First-principles data

Calculations on SiC (polytype 3C, space group F-43m, dopant Ti, C-site dopant occupancy 6.25%, concentration 3.0×10²¹ cm⁻³) (regular array of uncharged dopant atoms, r2SCAN-optimized cell of the undoped host, site point group 3m) with r2SCAN meta-GGA (remark: not checked against measurements) yield a mean nearest-neighbor distance of Ti of 2.333 Å, a shortest nearest-neighbor distance of Ti of 2.241 Å, a longest nearest-neighbor distance of Ti of 2.711 Å, a displacement of Ti from the lattice site of 1.10 Å, a mean nearest-neighbor distance of the replaced atom in the undoped host of 1.887 Å and a mean linear lattice strain if the cell were freed of 1.355 %.